{"formula": "InGaZnO4 in a low-density amorphous state at 5.24 g/cm³", "case": "O atom (bonded to 3 In and 1 Zn; 3.11 Å from the defect) at interstitial H (charge -1; as a hydroxyl; nearest metals Zn at 2.3 Å, Zn at 2.6 Å, In at 2.9 Å, In at 3.0 Å and In at 3.3 Å)", "xc": "r²SCAN", "remark": "not checked against measurements; a learned potential made the glass; metals trap two of the electrons, and in HSE06 such forms are almost never as stable as charge +1; without the cell's charged background, about 0.2 eV higher per unit of positive charge; with the core hole its sign may differ", "initial-state O 1s core-level binding energy shift relative to the O average in the defect-free film [eV]": 0.18, "ΔEB(O 1s, initial state) with respect to the same site in the defect-free cell [eV]": -0.34}
{"formula": "α-quartz SiO2", "sg": "#154", "case": "arsenic-carbon pair (As_Si–C_O), charge 0, spin 1/2, about C1 symmetry, nucleus: Si with 3 O at 1.60 to 1.63 Å and 1 C at 1.85 Å, 1.85 Å from the atom with the most spin", "xc": "HSE", "N↑ − N↓ in the atom's Voronoi cell [electrons]": 0.025, "s-projected spin magnetization within the atom's PAW sphere [electrons]": -0.005, "Np↑ − Np↓ in the atom's PAW sphere [electrons]": -0.004, "d-projected spin magnetization within the atom's PAW sphere [electrons]": 0.010}
{"formula": "Ru", "sg": "#194", "case": "(0001) cleavage through a layer of substitutional Li on Ru sites, Li areal density 3.95 nm⁻², i.e. 1 per 4 in-plane primitive cells, uncharged cell, interlayer spacing 2.13 Å at the cut", "xc": "PBEsol on rescaled r2SCAN geometries", "remark": "not checked against measurements", "change in rigid work of separation per Li atom relative to the pure crystal [eV]": -1.23, "ideal cleavage strength (rigid separation, estimated at the opening where the r2SCAN stress peaks) [GPa]": 36.1, "peak traction change Δσ_max/σ_max,0 relative to the pure crystal (estimated at the r²SCAN peak opening) [%]": -14.3}
{"formula": "2×1 reconstruction of the clean Si(001) surface", "case": "reaction SiH3CH3(g) → SiH2CH3* + H* (dissociative adsorption) at the two atoms of one dimer (bare Si and bare Si), 2.36 nm² surface cell", "xc": "transition-state theory on HSE06-D3(BJ)//r2SCAN+rVV10", "remark": "r2SCAN+rVV10 missed its lab check on barriers", "log10 of the rate in s⁻¹ per unoccupied site for gas-phase reactant at 1 Torr crossing the barrier at 400 °C": 4.0, "log10 of the rate in s⁻¹ per unoccupied site for gas-phase reactant at 1 Torr crossing the barrier at 600 °C": 3.6, "log10 of the rate in s⁻¹ per unoccupied site for gas-phase reactant at 1 Torr crossing the barrier at 800 °C": 3.4, "log10 of the rate in s⁻¹ per unoccupied site for gas-phase reactant at 1 Torr crossing the barrier at 1000 °C": 3.2, "log10 of the rate constant in s⁻¹ from the adsorbed state at 400 °C": 9.7, "log10 of the rate constant in s⁻¹ from the adsorbed state at 600 °C": 10.3}
{"formula": "hydroxylated monoclinic HfO2(-111), with 2.3 terminal OH and 2.3 bridging OH per nm²", "case": "surface O atom (bonded to Hf, and to Hf of the adsorbate; accepting an H bond from O; 0.1 Å above the adsorbate-free surface's top heavy atom) beside the adsorbed product of the step O-Hf(MeCp)2(OMe)* + H2O → O-Hf(MeCp)2(OH)* + MeOH (earlier: Hf(MeCp)2Me(OMe) binds at O-H and loses Me as CH4), coverage 0.76 per nm²", "xc": "HSE06 ΔSCF on r2SCAN+rVV10 geometries", "remark": "its lab check passed, but had no case like this; the product may have lower forms", "BE(O 1s) relative to E_vac of the surface prior to adsorption (single-line experimental calibration) [eV]": 534.63, "O 1s core-level shift with respect to the substrate line [eV]": -0.56}